{"compound": "Fe4CoAl2", "space_group": "R-3m", "method": "DFT-PBEsol", "remark": "doubtful: the average over energy may be far from the value at the Fermi level itself, and can even change the other way", "density of states within about 0.2 eV of the Fermi level [states/eV per atom]": 0.885}
{"compound": "Fe6AlGe", "space_group": "P-6m2", "system": "no spin", "method": "PBEsol+SOC", "density of states within about 0.2 eV of the Fermi level [states/eV per atom]": 2.410, "energy relative to the ferromagnetic start [meV per Fe atom]": 227.0}
{"compound": "A15 Ti3Ir", "space_group": "Pm-3n", "system": "+0.75% uniaxial strain along [110]", "method": "DFT-HSE06", "remark": "doubtful: the cells may differ in a second way, such as a distortion that only some of them made, so their differences needn't come from the stated change", "density of states within about 0.2 eV of the Fermi level [states/eV per atom]": 0.691}
{"compound": "tetragonal Pd₅SiTi", "space_group": "P4/mmm, No. 123", "method": "DFT-PBEsol", "density of states within about 0.2 eV of the Fermi level [states/eV per atom]": 0.433, "shear modulus (Hill average) [GPa]": 82.21, "Young's modulus (Hill average) [GPa]": 216.8, "elastic constant C11 [GPa]": 282.5, "elastic constant C12 [GPa]": 168.1, "elastic constant C13 [GPa]": 146.9}
{"compound": "FeNi2Ga", "space_group": "P4/mmm", "method": "mTASK", "density of states within about 0.2 eV of the Fermi level [states/eV per atom]": 0.367, "mean Fermi velocity [10⁵ m/s]": 5.112, "spin polarisation near the Fermi level [%]": -8.67, "largest spin moment on one atom [μB]": 3.043}
{"compound": "monoclinic Pd₂PtSi₄Zr", "space_group": "Pm, No. 6", "method": "OFR2", "density of states within about 0.2 eV of the Fermi level [states/eV per atom]": 0.403}
{"compound": "orthorhombic GeHg₃S₂Se₂", "space_group": "Cmmm, No. 65", "method": "TASK", "density of states within about 0.2 eV of the Fermi level [states/eV per atom]": 0.205}
{"compound": "cubic Cu₃In", "space_group": "Fm3̄m, No. 225", "method": "HISS", "density of states within about 0.2 eV of the Fermi level [states/eV per atom]": 0.210, "mean Fermi velocity [10⁵ m/s]": 15.82}
{"compound": "orthorhombic Co₅Ni", "space_group": "Cmmm, No. 65", "system": "uniaxially strained by +1.6% along [100], zero transverse strain", "method": "v2-sregTM", "density of states within about 0.2 eV of the Fermi level [states/eV per atom]": 1.045, "spin polarisation near the Fermi level [%]": -72.73, "largest spin moment on one atom [μB]": 1.802}
{"compound": "hexagonal Al₄Co₂Sc₃", "space_group": "P6̄, No. 174", "system": "in the ferromagnetic phase", "method": "TPSS", "density of states within about 0.2 eV of the Fermi level [states/eV per atom]": 0.581, "spin polarisation near the Fermi level [%]": -4.78, "largest spin moment on one atom [μB]": 0.575}
{"compound": "Au2CuIn", "space_group": "Fm-3m", "method": "DFT-r2SCAN", "density of states within about 0.2 eV of the Fermi level [states/eV per atom]": 0.252, "mean Fermi velocity [10⁵ m/s]": 13.95, "energy relative to the Pmmn structure [meV/atom]": 21.42}
{"compound": "Ti6MnCo", "space_group": "I4/mmm", "method": "DFT-PBEsol", "density of states within about 0.2 eV of the Fermi level [states/eV per atom]": 1.188}
{"compound": "trigonal ordered Hf₀.₅Ti₀.₅SeTe", "space_group": "P3m1, No. 156", "system": "under an applied pressure of 1.5 GPa", "method": "DFT-r2SCAN", "density of states within about 0.2 eV of the Fermi level [states/eV per atom]": 0.266}
{"compound": "hexagonal Hf₃RuSb₂Zr₃", "space_group": "P6̄2m, No. 189", "method": "MS0", "density of states within about 0.2 eV of the Fermi level [states/eV per atom]": 0.877}
{"compound": "trigonal Pt₂SSe₅V", "space_group": "P3m1, No. 156", "method": "mBEEF", "density of states within about 0.2 eV of the Fermi level [states/eV per atom]": 0.402, "spin polarisation near the Fermi level [%]": 61.93, "largest spin moment on one atom [μB]": 1.853}
{"compound": "tetragonal Rh₈V", "space_group": "I4/mmm, No. 139", "method": "r²SCAN+SOC", "density of states within about 0.2 eV of the Fermi level [states/eV per atom]": 1.026}
{"compound": "hexagonal Br₃RbTi", "space_group": "P6₃/mmc, No. 194", "system": "under biaxial strain of -1.6% in the (112̄0) plane", "method": "DFT-r2SCAN", "density of states within about 0.2 eV of the Fermi level [states/eV per atom]": 0.453}
{"compound": "orthorhombic Co₂Hf₂Zn", "space_group": "Immm, No. 71", "method": "DFT-r2SCAN", "density of states within about 0.2 eV of the Fermi level [states/eV per atom]": 0.795}
{"compound": "trigonal C₄SiTaTi₂", "space_group": "P3m1, No. 156", "method": "DFT-PBEsol", "density of states within about 0.2 eV of the Fermi level [states/eV per atom]": 0.290}
{"compound": "monoclinic ordered Hg₀.₅Zn₀.₅S₀.₅Se₀.₅", "space_group": "P2/m, No. 10", "method": "DFT-r2SCAN", "density of states within about 0.2 eV of the Fermi level [states/eV per atom]": 0.269}
{"compound": "Zr2In2C", "space_group": "R-3m", "method": "r²SCAN+SOC", "density of states within about 0.2 eV of the Fermi level [states/eV per atom]": 0.396}
{"compound": "tetragonal Ga₆Sr", "space_group": "P4/mmm, No. 123", "method": "rMS-RPBEl", "density of states within about 0.2 eV of the Fermi level [states/eV per atom]": 0.330}
{"compound": "In4N2PAs", "space_group": "P3m1", "method": "MS-PBEl", "density of states within about 0.2 eV of the Fermi level [states/eV per atom]": 0.115}
{"compound": "tetragonal Mn₂RuV", "space_group": "P4/mmm, No. 123", "method": "DFT-PBEsol", "remark": "not the ground state", "density of states within about 0.2 eV of the Fermi level [states/eV per atom]": 1.339, "mean Fermi velocity [10⁵ m/s]": 3.002, "spin polarisation near the Fermi level [%]": -5.51, "elastic constant C11 [GPa]": 218.9, "elastic constant C12 [GPa]": 295.8, "elastic constant C13 [GPa]": 191.8}